DFT results

Co(acac)2 adsorbed on Al/Co-terminated CoAl(110) precovered with 4.4 C2H5 per nm², 1.6 nm² cell, acac: acetylacetonate; rev-vdW-DF2; net Bader charge of the adsorbate: -0.12 e; adsorption-induced work function shift Δφ: 0.23 eV; largest harmonic frequency of the adsorbed species: 3135 cm⁻¹
the gas-phase dissociative electron attachment e⁻ + SeEtF → SeEt + F⁻; CCSD(T)//ωB97X-D3(BJ) (remark: not checked against measurements); thermodynamic threshold (T = 0 K): 0.15 eV
the gas-phase dissociative ionization e⁻ + NbEtCl4 → NbCl4 + C2H5⁺ + 2 e⁻; B2GP-PLYP-D3(BJ)//ωB97X-D3(BJ) (remark: not checked against measurements); thermodynamic threshold (T = 0 K): 9.76 eV
amorphous HfO2 film on amorphous In3GaZn2O8, Hf atom (bonded to 6 O at 1.98 to 2.51 Å; 2.5 Å from the defect's centre; 2.5 Å into the amorphous HfO2 from the interface) at interstitial H (charge +1; 0.2 Å into the amorphous HfO2 from the interface) in a stack; PBEsol ΔSCF on HSE06 geometries (remark: atoms' shifts narrowly missed their lab check; one small model of the interface; the frozen core made Hf's shifts 21% too large in test molecules); defect-induced shift in the Hf 4f binding energy of the same atom: 0.38 eV; initial-state contribution to the Hf 4f core-level shift relative to the same atom without the defect: 0.37 eV; final-state term of ΔEB(Hf 4f) relative to the same atom in the defect-free model: 0.01 eV